monoclinic hafnium(IV) oxide, substitutional C impurity at the O site complexed with a substitutional Lu impurity at the Hf site, charge 0, spin 1/2, on the O site with 3 Hf at a mean 2.08 Å, about C1 symmetry, nucleus: O with 3 Hf at 2.05 to 2.09 Å, 2.76 Å from the atom with the most spin by PBEsol on HSE06 geometries => isotropic ¹⁷O hyperfine coupling a -10.6 MHz, axial ¹⁷O hyperfine coupling b (A∥ = a + 2b) -5.00 MHz, quadrupole coupling eQVzz/h of ¹⁷O -0.69 MHz, net spin on the atom (in its Voronoi cell) 0.034 electrons
unsupported 6-cation-layer slab model of the rutile (P42/mnm) TiO2 (110) surface, bare 2×1 supercell of 38 Å² with 1 Al substituting for Ti and 1 interstitial H, dopants in cation layer 2 from the surface by PBEsol on r2SCAN+rVV10 geometries (remark: not checked against measurements) => solution energy (taking up corundum and H2O and giving off rutile TiO2) -0.115 eV per Al, change on doping in the vacuum-level step (face near the dopants minus far face) 0.09 eV
reaction Mo(C6H6)(CO)3* → Mo(cyclo[CCHCHCHCHCH])(CO)3* + H* on the (110) surface of Mo precovered with 9.1 NH per square nanometre, simulation cell of 1.75 nm² in the surface plane by harmonic transition-state theory on RPBE//rev-vdW-DF2 (remark: the barrier may be too high, as the path starts above the reactants' lowest state; counts from the reactant's rearranged layer; the top may be too high, as its layer is in a higher form than the reactant's; may be too fast, as any rise to the separated fragments isn't counted) => log10 of the reaction probability per collision from the gas (300 °C, if the layer doesn't block it) -14.6
interstitial Ni in amorphous Si4O5N2, defect charge -1, EF at mid-gap, mean over cells (lowest-energy site in each) by PBEsol on r2SCAN geometries (remark: not checked against measurements; a learned potential made the glass) => solution energy (against bulk Ni) 2.21 eV, solution energy (against a free Ni atom) -3.25 eV
(0001) face of 4H-SiC with one hydrogen atom bonded to every surface silicon atom, etch step (*C)SiF3 + HF(g) + H2O(g) → *CH + H2O(g) + SiF4(g) (HF breaking the last Si-C back bond, with H2O as the proton's relay; once the site has reacted with 2 HF), periodic slab with a lateral area of 0.98 nm² by RPBE//r2SCAN+rVV10 (remark: r2SCAN+rVV10 missed its lab check on barriers; a barrierless path may exist; a higher saddle may lie on the way; a lower path may exist; on the hexagonally stacked one of this polytype's two terraces; the saddle covers only a later part of the step) => activation barrier (from the adsorbed state) 1.68 eV, transition-state energy (relative to the separated reactants) 1.38 eV
reaction Ni(tmeda)Cl2* → Ni(tmeda)Cl* + Cl* on Al/Ni-terminated NiAl(110) precovered with 3.0 CH3CH(CH2)CH3 per nm², 1.64 nm² cell, tmeda: tetramethylethylenediamine by harmonic transition-state theory on r2SCAN+rVV10//rev-vdW-DF2 (remark: the same calculation in rev-vdW-DF2 missed its lab check on clean surfaces' barriers; the barrier may be far too high, as the path may not begin at the reactant's lowest pose; may be too fast, as any rise to the separated fragments isn't counted; may be bound too weakly, as this method favours another spin) => log10 of the forward rate constant in s⁻¹ (200 °C) 11.9, log10 of the forward rate constant in s⁻¹ (300 °C) 12.0, log10 of the forward rate constant in s⁻¹ (400 °C) 12.0
near-interfacial V_O in a stack of nitrided SiO2 on the polar basal planes of 4H-SiC, 5.6 Å into the amorphous SiO2 from interface 1, the Si face, (0001), of 4H-SiC against nitrided SiO2, total charge 0, reaction: Si-Si + HF → Si-F + H-Si by HSE06 + transition-state theory with a kT/h prefactor (remark: one path at one site in one model; an end point may not be fully relaxed; may include a change elsewhere in the stack; more than one step, with one saddle converged; not checked against measurements) => log10 of the zero-point-corrected forward rate per second (at 125 °C) -4.8, log10 of the zero-point-corrected forward rate per second (at 400 °C) 2.7, log10 of the zero-point-corrected reverse rate per second (at 125 °C) -37.9, log10 of the zero-point-corrected reverse rate per second (at 400 °C) -16.9
gamma-indium(II) selenide, Pd interstitial by DD-RSH-CAM (remark: a lower state may be missing; this method missed its lab check on levels) => zero phonon line (electron capture at charge +1) 1.23 eV, relaxation energy (electron capture at charge +1) 0.14 eV, mean phonon energy (electron capture at charge +1) 24 meV, lower bound on the Huang Rhys factor (electron capture at charge +1) 5.8, classical barrier to nonradiative capture (electron capture at charge +1) 2.14 eV, emission peak if radiative (electron capture at charge +1) 1.09 eV
bare α-Al2O3(1-102), ordered monolayer of the alcohol C12H26O (R-OH → RO* + H*, R = dodecyl, H* on a surface anion), 2.74 molecules per nm², 2 per cell by rev-vdW-DF2 => number of gauche bonds in the tails 1 per cell, mean number of bonds to the surface 1 per molecule, mean bond length from the molecule's O to the surface's Al 1.82 Å
perovskite LaLuO3, (110) film at -2% biaxial strain, space group Pnma, pseudocubic axes a ≤ b, single domain at 0 K and fixed strain by r2SCAN+rVV10 with PBEsol's Born charges and ε∞ (remark: not checked against measurements) => lowest principal static permittivity 25.3, middle principal static permittivity 27.8, highest principal static permittivity 28.2
amorphous multicomponent oxide with In, Ga and Zn cations in a mole ratio of 1:3:6, O atom (bonded to 1 Ga and 2 Zn; 3.53 Å from the defect) at an O vacancy holding one H (charge -1; as H on metal; the missing O was bonded to 1 Ga and 3 Zn; nearest metals Zn at 1.9 Å, Zn at 2.0 Å, Ga at 2.1 Å, Zn at 2.7 Å and Ga at 2.8 Å) by r2SCAN meta-GGA (remark: not checked against measurements; a learned potential made the glass; metals trap two of the electrons, and in HSE06 such forms are almost never as stable as charge +1; without the cell's charged background, about 0.2 eV higher per unit of positive charge; with the core hole its sign may differ) => initial-state O 1s binding-energy shift (relative to its element's mean in the defect-free film) -0.07 eV, initial-state O 1s binding-energy shift (relative to the same atom without the defect) -0.27 eV
BN (F-43m), interstitial Zn, in the lowest form on its migration path by DFT (PBEsol) (remark: not checked against measurements) => relaxation volume (charge 0) 20.2 Å³
beta-gallium sesquioxide (C2/m, No. 12), substitutional Se impurity at the O site, charge +1, spin 1/2, on the O site with 3 Ga at a mean 1.91 Å, about C1 symmetry, nucleus: O with 4 Ga at 1.88 to 2.14 Å, 2.98 Å from the atom with the most spin by r2SCAN on HSE06 geometries (remark: this charge is never the stable one; in a test radical the isotropic part was over 25% off the all-electron value) => isotropic ¹⁷O hyperfine coupling a -16.2 MHz, axial ¹⁷O hyperfine coupling b (A∥ = a + 2b) -5.38 MHz
bare Ru(0001) surface, band of the C-H stretch of CH3 bonded to Si (the lower in wavenumber of 2 such; one mode per cell) at the reacting site after the step SiMe3* → SiMe2* + Me* (earlier: SiMe3(NMe2) dissociates at its bond to NMe2), lateral cell size 1.0 nm² by DFT (PBEsol) (remark: not checked against measurements; the product may have lower forms) => infrared intensity (per cell, field normal to the surface) 0.3 km/mol
N/ScSi(010) with Sc termination, N present as an atomic layer, axes c < a < b, 10.3 N atoms/nm² by rev-vdW-DF2 (remark: this method missed its lab check on pure metals) => mean adsorption energy per N atom (N taken from gaseous NH3 minus 3/2 H2, negative if exothermic) -0.46 eV
a-InGaZnO4 with 6.9 OH/nm², etch step *Zn + *OH + HF(g) + NH3(g) → *Zn-F + H2O(g) + NH3(g) (HF turning OH into H2O, with NH3 as the proton's relay, with its F going to Zn), lateral cell area of 1.16 nm² by r2SCAN+rVV10 (remark: one patch of a glass that a learned potential made; the saddle covers only a later part of the step; the surface is metastable, as it has a lower form) => zero-point correction to the activation barrier (from the start of the path) -0.08 eV, zero-point correction to the transition-state energy (relative to the separated reactants) 0.15 eV